| compound | symmetry | case | theory | remark | result |
|---|---|---|---|---|---|
| Sr2CuMnO3S | No. 129 | - | DFT-r2SCAN | - | energy of formation -2.2 eV/atom |
| Zr2PbC MAX phase | - | (0001) face, top layer Zr, then C | DFT-r2SCAN | - | work function 4.5 eV |
| SrLaGaO4 | No. 107 | Fe-for-Ga substitution (Fe_Ga) | r²SCAN with HSE06 band edges | further charges may be stable | unpaired electrons (charge +2) 3; unpaired electrons (charge 0) 5; unpaired electrons (charge -1) 4 |
| Bi2SnSe4 | No. 166 | - | r²SCAN+rVV10 | - | layer electron affinity 4.94 eV; layer thickness between outermost nuclei 10.50 Å; layer strain when freed -0.3 %; layer spacing in the crystal 13.23 Å; shortest contact between layers 3.67 Å |
| Ag2CdSiSeS3 | No. 8 | neutral Si vacancy defect (Vac_Si), Si-rich limit | DFT-r2SCAN | - | defect formation energy 4.8 eV |
| Zn4P6N12S | No. 217 | S self-interstitial (S_i) | r²SCAN with HSE06 band edges | - | unpaired electrons (charge +2) 2; unpaired electrons (charge +1) 1; unpaired electrons (charge 0) 0.00; unpaired electrons (charge -1) 1; unpaired electrons (charge -2) 0.00 |
| CuIn0.25Al0.75S2 | No. 122 | disordered solid solution | DFT-r2SCAN | - | mean nearest neighbour distances (Al–S) 2.27 Å; mean nearest neighbour distances (In–S) 2.46 Å |
| PaHfSe4 | No. 12 | - | r²SCAN+rVV10 | - | calculated band gap 0.3 eV |
| SrSb2 | P21/m | (100) surface, ending in Sr over Sb | r²SCAN+rVV10 | - | tensile surface stress averaged over directions 0.1 N/m |
| BeCdGe2P4 | I-4 | Li on Cd's site | DFT-HSE06 | - | transition level above valence band (0/-1) 0.04 eV; transition level below conduction band (0/-1) 1.68 eV |
| TeSe2 | No. 166 | F-for-Se substitution (F_Se) | DFT-HSE06 | - | transition level above valence band (+1/0) 0.41 eV; transition level below conduction band (+1/0) 0.00 eV |
| Li2SrGeS4 | No. 121 | F-for-S substitution (F_S), under the most favorable growth conditions for the defect | r²SCAN with HSE06 band edges | - | formation energy with Fermi level in mid gap 1.51 eV |